tetragonal SnMgS2 in P4/nmm, #129 (at 6 GPa) was studied in rVV10 (remark: doubtful: the gap is so narrow that the bands may be inverted), where its hole effective mass (harmonic mean over directions) equals 0.694 mₑ.
Within LAK, AlAsO4 in P3121 (remark: doubtful) is found to have a hole effective mass (harmonic mean over directions) of 4.056 mₑ.
monoclinic Zn2SSe in Cm, #8 was studied in r2SCAN, where its hole effective mass (harmonic mean over directions) equals 0.339 mₑ.
orthorhombic TiHfO4 in Pmc21, #26 (-0.75% biaxial strain in the (100) plane) was studied in r2SCAN, where its hole effective mass (harmonic mean over directions) equals 3.842 mₑ, its energy difference ΔE with respect to the unstrained lattice equals 0.353 meV/atom and its average in-plane stress (σ_xx + σ_yy)/2 (tensile > 0) equals -0.418 GPa.
Within PBEsol, monoclinic MoW3O12 in Cm, #8 (remark: doubtful) is found to have a hole effective mass (harmonic mean over directions) of 1.695 mₑ.
Within mBJ, tetragonal TaYO4 in P-4m2, #115 is found to have a hole effective mass (harmonic mean over directions) of 1.540 mₑ.
monoclinic Mo4SSe7 in Cm, #8 (+0.8% biaxial strain in the (100) plane) was studied in PBE+D3(BJ), where its hole effective mass (harmonic mean over directions) equals 0.852 mₑ, its energy difference ΔE with respect to the unstrained lattice equals 1.588 meV/atom and its average in-plane stress (σ_xx + σ_yy)/2 (tensile > 0) equals 1.766 GPa.
Within WC, tetragonal PbTi2Li4SiO10 in P-4m2, #115 (on the lattice of Li4Ti2SiGeO10) is found to have a hole effective mass (harmonic mean over directions) of 1.504 mₑ.
Within PBEsol, HfSnO4 in Pmma (-1.5% biaxial strain in the (100) plane) is found to have a hole effective mass (harmonic mean over directions) of 3.804 mₑ, an energy difference ΔE with respect to the unstrained lattice of 6.278 meV/atom and an average in-plane stress (σ_xx + σ_yy)/2 (tensile > 0) of -3.367 GPa.
hexagonal CaLiP in P-62m, #189 (+2% biaxial strain in the (0001) plane, other dimensions held) was studied in rSCAN, where its hole effective mass (harmonic mean over directions) equals 0.356 mₑ.
Within PW91, CdZnS2 in P3m1 (+1% uniaxial strain along [11-20]) is found to have a hole effective mass (harmonic mean over directions) of 0.400 mₑ, an energy difference ΔE with respect to the unstrained lattice of 0.465 meV/atom and an applied uniaxial stress (σ > 0 for tension) of 0.603 GPa.
monoclinic Sb2Cl3Br3 in Pm, #6 was studied in LDA, where its hole effective mass (harmonic mean over directions) equals 1.906 mₑ.
monoclinic PbSi5N8 in Pm, #6 was studied in GFN1-xTB (tight binding) (remark: doubtful), where its hole effective mass (harmonic mean over directions) equals 2.046 mₑ.
Within PBE, rhombohedral HgBa2B2O6 in R-3m, #166 is found to have a hole effective mass (harmonic mean over directions) of 1.440 mₑ.
rhombohedral Ga4Cl7 in R-3m, #166 (at 4 GPa) was studied in PBEsol, where its hole effective mass (harmonic mean over directions) equals 1.644 mₑ.
Within PBE+D3(BJ), monoclinic MoWS2Se2 in Cm, #8 (+1.5% biaxial strain in the (100) plane, other dimensions held) is found to have a hole effective mass (harmonic mean over directions) of 0.716 mₑ, an energy difference ΔE with respect to the unstrained lattice of 6.357 meV/atom and an average in-plane stress (σ_xx + σ_yy)/2 (tensile > 0) of 3.715 GPa.